DFT results

formula	symmetry	system	functional	remark	result
TaMn4PtC2	Immm, no. 71	-	DFT (PBEsol)	-	density of states within about 0.2 eV of the Fermi level 0.992 states/eV per atom; spin polarisation near the Fermi level -3.30 %; largest spin moment on one atom 0.270 μB
BaMn2Sn2	I4/mmm	-	optB86b-vdW	-	density of states within about 0.2 eV of the Fermi level 0.418 states/eV per atom; largest spin moment on one atom 3.442 μB
Ta4FeCu3	P4/mmm, no. 123	in the unit cell of Zr4FeCu3	optB88-vdW	-	density of states within about 0.2 eV of the Fermi level 0.815 states/eV per atom; spin polarisation near the Fermi level 21.09 %; largest spin moment on one atom 1.659 μB
MoAu2	P6/mmm, no. 191	-	DFT-LDA	-	density of states within about 0.2 eV of the Fermi level 1.185 states/eV per atom; mean Fermi velocity 2.797 10⁵ m/s; largest spin moment on one atom 0.000 μB
CaCuPH	P6_3mc, no. 186	-	MS0	-	density of states within about 0.2 eV of the Fermi level 0.382 states/eV per atom
TiCo2Al5	P2/m, no. 10	-	hybrid DFT (HSE06)	-	density of states within about 0.2 eV of the Fermi level 0.375 states/eV per atom; shear modulus (Hill average) 74.16 GPa; Young's modulus (Hill average) 188.4 GPa; Poisson's ratio (Hill average) 0.270; longitudinal speed of sound in a polycrystal 7.184 km/s; transverse speed of sound in a polycrystal 4.032 km/s
RhCo6Pt	P-6m2, no. 187	-	DFT (PBEsol)	-	density of states within about 0.2 eV of the Fermi level 0.841 states/eV per atom; spin polarisation near the Fermi level -33.93 %; shear modulus (Hill average) 107.2 GPa; Young's modulus (Hill average) 280.7 GPa; elastic constant C11 379.5 GPa; elastic constant C12 196.5 GPa
NbAu2	P6/mmm, no. 191	(0001) biaxial strain, ε = +3%	DFT (r2SCAN)	doubtful	density of states within about 0.2 eV of the Fermi level 0.295 states/eV per atom; mean Fermi velocity 5.584 10⁵ m/s